Ti3HfO8 (Cmmm), (100) biaxial strain, ε∥ = +3%, ε⊥ = 0 / DFT-PBEsol / hole conductivity effective mass (directional harmonic mean) 2.527 m₀ / strain energy per atom 33.59 meV atom⁻¹ / average in-plane stress (tensile positive) 15.76 GPa